Simulation summary

With DFT (r2SCAN), we obtain for C<sub>Al</sub> in ordered In<sub>0.25</sub>Al<sub>0.75</sub>As (P-43m, no. 215) (atomically ordered alloy) a r<sub>min</sub>(C–As), charge state q = +1 of 2.10 angstrom, a C displacement from the ideal lattice site, charge state +1 of 0.03 angstrom, a r<sub>min</sub>(C–As), charge state q = 0 of 2.15 angstrom, a C displacement from the ideal lattice site, charge state 0 of 0.01 angstrom, a r<sub>min</sub>(C–As), charge state q = -1 of 2.21 angstrom and a C displacement from the ideal lattice site, charge state -1 of 0.01 angstrom.